The O_As–Te_As complex in zinc blende gallium arsenide was studied in DFT-r2SCAN, where its pair binding energy (O_As• + Te_As• -> (O_As–Te_As)••, positive means attraction) equals -0.13 eV.
Within DFT-HSE06, the Mg_Hf–Ti_Hf complex in o-hafnium oxide (Pca2₁) is found to have a pair binding energy (EF at midgap, positive means attraction) of 0.25 eV.
Within DFT-r2SCAN, the In_Si–N_Si complex in diamond cubic silicon (Fd-3m) is found to have a pair binding energy (In_Si′ + N_Si• -> (In_Si–N_Si)×, positive means attraction) of 1.74 eV.
The N_O–N_O complex in rutile germanium dioxide was studied in PBE0, where its pair binding energy (N_O× + N_O••• -> (N_O–N_O)•••, positive means attraction) equals 2.78 eV, its pair binding energy (N_O× + N_O•• -> (N_O–N_O)••, positive means attraction) equals 2.32 eV, its pair binding energy (N_O× + N_O× -> (N_O–N_O)×, positive means attraction) equals -0.01 eV, its pair binding energy (N_O′ + N_O× -> (N_O–N_O)′, positive means attraction) equals 0.07 eV and its pair binding energy (N_O′ + N_O′ -> (N_O–N_O)′′, positive means attraction) equals -0.22 eV.
The Be_B–C_B complex in hexagonal boron nitride was studied in DFT-r2SCAN, where its pair binding energy (Be_B′ + C_B• -> (Be_B–C_B)×, positive means attraction) equals 1.42 eV and its pair binding energy (Be_B′ + C_B× -> (Be_B–C_B)′, positive means attraction) equals 0.23 eV.
Within DFT-HSE06, the Nᵢ–Oᵢ complex in 4H-silicon carbide (remark: N_i–O_i can rearrange into a lower defect; the host may rearrange around N_i–O_i(+1); N_i can rearrange into a lower defect) is found to have a pair binding energy (EF at midgap, positive means attraction) of 1.54 eV.
Within DFT-HSE06, the V_O–Hᵢ complex in IGZO (P2/m) (ordered alloy) is found to have a pair binding energy (V_O× + Hᵢ• -> (V_O–Hᵢ)•, positive means attraction) of 1.05 eV.
The Y_Zr–Hᵢ complex in zircon-type ZrSiO₄ was studied in DFT-r2SCAN, where its pair binding energy (Y_Zr′ + Hᵢ• -> (Y_Zr–Hᵢ)×, positive means attraction) equals 0.46 eV and its pair binding energy (Y_Zr′ + Hᵢ′ -> (Y_Zr–Hᵢ)′′, positive means attraction) equals -0.22 eV.
Within DFT-HSE06, the V_Mo–V_S complex in 2H-molybdenum disulfide (remark: v_Mo–v_S(-3) may not be converged) is found to have a pair binding energy (V_Mo′′ + V_S′ -> (V_Mo–V_S)′′′, positive means attraction) of 1.57 eV.
The Be_Ga–V_N complex in wurtzite gallium nitride (P6₃mc) was studied in DFT-r2SCAN, where its pair binding energy (Be_Ga′ + V_N••• -> (Be_Ga–V_N)••, positive means attraction) equals 2.31 eV and its pair binding energy (Be_Ga′ + V_N• -> (Be_Ga–V_N)×, positive means attraction) equals 1.21 eV.
Within DFT-HSE06, the Y_La–V_O complex in hexagonal lanthanum oxide (P-3m1) is found to have a pair binding energy (Fermi level at the host's own trapped hole's level, positive means attraction) of 0.25 eV, a pair binding energy (EF at midgap, positive means attraction) of 0.39 eV and a pair binding energy (neutral pair from neutral constituents, positive means attraction) of 0.12 eV.
A vacancy of Ca next to a vacancy of Ca in CaF2 (Fm-3m) was studied in DFT-r2SCAN (remark: the host may rearrange around v_Ca–v_Ca(-2)), where its pair binding energy (V_Ca′ + V_Ca′ -> (V_Ca–V_Ca)′′, positive means attraction) equals 0.74 eV.
The Sr_Hf–Ti_Hf complex in ordered Hf₀.₅Zr₀.₅O₂ (Pc) (ordered alloy) was studied in DFT-r2SCAN, where its pair binding energy (Sr_Hf′′ + Ti_Hf× -> (Sr_Hf–Ti_Hf)′′, positive means attraction) equals 0.31 eV, its pair binding energy (Sr_Hf′′ + Ti_Hf′ -> (Sr_Hf–Ti_Hf)′′′, positive means attraction) equals -0.19 eV and its pair binding energy (Sr_Hf′′ + Ti_Hf′′ -> (Sr_Hf–Ti_Hf)′′′′, positive means attraction) equals -0.41 eV.
The Al_Si–B_Si complex in hafnium silicate (I4₁/amd) was studied in DFT-r2SCAN (remark: the host may rearrange around Al_Si–B_Si(+1); Al_Si–B_Si can rearrange into a lower defect), where its pair binding energy (Al_Si× + B_Si• -> (Al_Si–B_Si)•, positive means attraction) equals 0.04 eV.
The Cl_O–Y_Al complex in α-alumina (R-3c) was studied in DFT-HSE06, where its pair binding energy (EF at the VBM, positive means attraction) equals 0.33 eV, its pair binding energy (EF at midgap, positive means attraction) equals 0.46 eV and its pair binding energy (neutral pair from neutral constituents, positive means attraction) equals 0.58 eV.
Within DFT-r2SCAN, N on O's site next to Sc on Zr's site in monoclinic ZrO2 (P21/c) (remark: the host may rearrange around N_O(+3)) is found to have a pair binding energy (N_O••• + Sc_Zr′ -> (N_O–Sc_Zr)••, positive means attraction) of 1.19 eV.